Calculated properties

CuS₂ (C2/m, monoclinic) | r²SCAN+rVV10 | total magnetic moment per atom: 0.00 μ_B/atom
Ba2ZrTiO6 (Fm-3m) | r²SCAN+U | E_f: -3.55 eV atom⁻¹
chalcopyrite-type CuPN₂ | DFT (r2SCAN) | D_calc: 5.32 g/cm3 | energy above the convex hull of competing phases: 16 meV per atom | cohesive energy: 4.48 eV atom⁻¹
LiBiBr₆ (P312, trigonal) | HSEsol | mean atomic volume: 32.8 Å^3/atom
BiOsO₄ (Cmcm, orthorhombic) | DFT (r2SCAN) | total magnetic moment per atom: 0.00 μ_B/atom
ScGe (Cmcm, orthorhombic) | DFT (PBE) | E_f: -0.83 eV atom⁻¹
BiCrO₃ (R3c, rhombohedral) | r²SCAN+U | E_f: -1.85 eV atom⁻¹
Rb₂PoF₆ (I4/m, tetragonal) | PBE0 | calculated smallest direct band-gap energy E_g,dir: 7.17 eV | D_calc: 3.22 g/cm3